Computed values

formula	space group	functional	remark	result
YOF(0001) (R-3m) covered by La<sub>2</sub>O<sub>3</sub>(0001) (P-3m1), coincidence cell 3	-	r2SCAN+rVV10 with HSE06 band edges	-	valence band step from YOF to La<sub>2</sub>O<sub>3</sub> 1.12 eV; conduction band step from YOF to La<sub>2</sub>O<sub>3</sub> -0.265 eV
I-4 ZnAl2Te4(100) on I-42d AgGaS2(101)	-	r2SCAN+rVV10 with HSE06 band edges	-	valence band step from AgGaS<sub>2</sub> to ZnAl<sub>2</sub>Te<sub>4</sub> 0.157 eV; conduction band step from AgGaS<sub>2</sub> to ZnAl<sub>2</sub>Te<sub>4</sub> 0.0819 eV
junction between Zn<sub>x</sub>Cd<sub>1−x</sub>Se (x = 0.3125) and MgSe<sub>1−x</sub>Te<sub>x</sub> (x = 0.4375), strained to Zn<sub>0.375</sub>Cd<sub>0.625</sub>Se (001)	-	HSE06 + SOC	-	conduction band step from Zn<sub>0.3125</sub>Cd<sub>0.6875</sub>Se to MgSe<sub>0.5625</sub>Te<sub>0.4375</sub> 1.23 eV; valence band step from MgSe<sub>0.5625</sub>Te<sub>0.4375</sub> to Zn<sub>0.3125</sub>Cd<sub>0.6875</sub>Se -0.128 eV; calculated band gap of Zn<sub>0.3125</sub>Cd<sub>0.6875</sub>Se 1.57 eV; calculated band gap of MgSe<sub>0.5625</sub>Te<sub>0.4375</sub> 2.67 eV
ScPt<sub>3</sub>(110) (Pm-3m) grown on MoTe<sub>2</sub>(001) (P2<sub>1</sub>/m)	-	r2SCAN+rVV10	-	separation work 1.73 J/m²; d<sub>min</sub> (film–substrate) 2.54 angstrom; work function of ScPt<sub>3</sub> minus that of MoTe<sub>2</sub> 0.0996 eV
amorphous HfSiO<sub>4</sub>/Ir<sub>3</sub>Au interface	-	r2SCAN meta-GGA	a learned potential made the glass	vacuum WF of the gate electrode with the dielectric removed 4.94 eV; unrelaxed work of separation 0.565 J/m²
Ti<sub>3</sub>CN	R3m	r2SCAN+rVV10	-	calculated VBM–CBM gap 0.00 eV
GaAs(110) (F-43m) grown on Ba<sub>2</sub>MgWO<sub>6</sub>(110) (Fm-3m)	-	r2SCAN+rVV10	-	separation work 0.706 J/m²; d<sub>min</sub> (film–substrate) 1.94 angstrom; interfacial dipole 1.34 eV
AuSn(0001) (P6<sub>3</sub>/mmc) grown on Si<sub>3</sub>N<sub>4</sub>(10-10) (P6<sub>3</sub>/m)	-	r2SCAN+rVV10	this method failed a lab check: work of separation	separation work 1.82 J/m²